Computed values

crystal & symmetry & case & functional & remark & result \\
\hline
CrB & - & (100) film, about 9 Å thick, with Mo for the outermost Cr & PBEsol & - & workfunction 4.6 eV \\
ilmenite NiTiO3 & R-3 & Mo substituting for Ti, 1 in 8 & r2SCAN+rVV10 & not the ground state; doubtful & total magnetization of the cell 14 μB; maximum local spin moment 1.653 μB \\
Ge$_{7}$S$_{2}$SeTe$_{4}$ & Cm & Vac$_{S}^{×}$ (site 1 of 2), 42-site supercell, all Δμ = 0 relative to the elemental phases & HSE06 & doubtful: it includes the strain energy of another functional's geometry & E$_{form}$ 2.0 eV \\
Ca$_{2}$Mg$_{3}$Zn & P6$_{3}$/mmc & - & r2SCAN & - & cell volume per atom 26 A^3/atom \\
chalcopyrite-type ZnSiP$_{2}$ & - & Pt$_{Zn}$, x_Pt = 25% & HSE06 & doubtful & total magnetization of the cell 0.000 μB \\
GaAl$_{3}$N$_{2}$As$_{2}$ & Pm & Sn$_{Al}$ (site 1 of 3), 1 of 12 replaced & LDA & - & density of states N(E) averaged over approximately E$_{F}$ ± 0.4 eV 0.109 states/eV per atom \\
Sc6Pb2S & P-3m1 & - & r2SCAN & - & density of states N(E) averaged over approximately E$_{F}$ ± 0.4 eV 1.069 states/eV per atom \\
tetragonal Pt$_{2}$Si & - & Ag$_{Pt}$, 1 of 16 replaced & AM05 & doubtful: it includes the strain energy of another functional's geometry & substitutional energy 1.7 eV \\
MgHgS$_{2}$ & Pmc2$_{1}$ & (010)-oriented surface, 14.0 Å thick layer & HSE06 & - & calculated E$_{g}$ (direct) 2.444 eV \\
Ti$_{2}$N & P$\bar{3}$m1 & Se$_{N}$, 1 of 9 replaced & PBEsol & - & density of states N(E) averaged over approximately E$_{F}$ ± 0.4 eV 0.771 states/eV per atom \\
Sc$_{2}$BiSbO$_{8}$ & Immm & - & PBEsol & - & formation energy -2.2 eV per atom \\
Sc$_{6}$As$_{5}$Te & C2/m & Te$_{Sc}^{×}$ (site 2 of 2), calculated in a cell of 36 atoms & MS1 & - & density of states N(E) averaged over approximately E$_{F}$ ± 0.4 eV 0.279 states/eV per atom \\
CdHgZn$_{3}$Te$_{5}$ & R3m & (11$\bar{2}$0)-oriented surface, 6.6 Å thick layer & BEEF-vdW & doubtful: it includes the strain energy of another functional's geometry & γ$_{surf}$ 0.2 J m⁻² \\
wurtzite-stannite Cu$_{2}$ZnSnS$_{4}$ & - & - & HSE06 & doubtful & calculated largest gap near E$_{F}$ 1.339 eV \\
Rb2RhCo2S4 & Fmmm & - & r2SCAN & - & effective mass of electrons 0.90 mₑ \\
Co3Pt5 & P4/mmm & (110) surface, 5.7 Å film & PBEsol & - & workfunction 5.4 eV \\
hcp Ni & P63/mmc & Al substituting for Ni, 1 in 36 & PBEsol & doubtful & total magnetization of the cell 20.57 μB \\
Pd$_{2}$Ni & C2/m & (100)-oriented surface, 9.8 Å thick layer & PBEsol & - & workfunction 4.9 eV \\
Y$_{3}$AlO & Pm$\bar{3}$m & Al$_{Y}^{×}$, calculated in a cell of 40 atoms & SCAN & - & density of states N(E) averaged over approximately E$_{F}$ ± 0.4 eV 0.567 states/eV per atom \\
Sr2NiO3Cl & P4/nmm & (100) surface, 3.8 Å film & HISS & doubtful & calculated electronic band gap 1.2 eV \\
Hf2NiAl3 & P63/mmc & Mo substituting for Hf, 1 in 12 & r2SCAN+rVV10 & - & density of states N(E) averaged over approximately E$_{F}$ ± 0.4 eV 0.715 states/eV per atom \\
Zr$_{2}$TiVS$_{8}$ & P2/m & - & r2SCAN+rVV10 & - & density of states N(E) averaged over approximately E$_{F}$ ± 0.4 eV 0.261 states/eV per atom; spin polarisation in the vicinity of the Fermi level 70.05 %; maximum local spin moment 1.243 μB \\
AlB2-type ScB$_{2}$ & - & F$_{B}$, 1 of 16 replaced & r2SCAN+SOC & - & substitutional energy -0.2 eV \\
Sc2NO & C2/c & - & HISS & - & density of states N(E) averaged over approximately E$_{F}$ ± 0.4 eV 0.210 states/eV per atom \\